Computed values

Compound & Space group & System & Functional & Result \\
\hline
AuCu4In & F-43m & Cd substituting for In, 1 in 4 & vdW-DF3-opt1 & substitution energy 0.07 eV \\
YSc3Al2N6 & C2/m & neutral N vacancy (next to 3 Al, 2 Sc and 1 Y), 36-atom cell & DFT-r2SCAN & theoretical widest gap near the Fermi level 0.457 eV; theoretical gap between filled and empty levels 0.000 eV \\
Ta5Ti(100) slab & P21/m & 10.7-Å-thick slab & DFT-PBEsol & work function 4.04 eV \\
In2Ga3P3As2 & R3m & neutral Ga vacancy (site 1 of 3), 40-atom cell & DFT-HSE06 & theoretical widest gap near the Fermi level 0.807 eV; theoretical gap between filled and empty levels 0.000 eV \\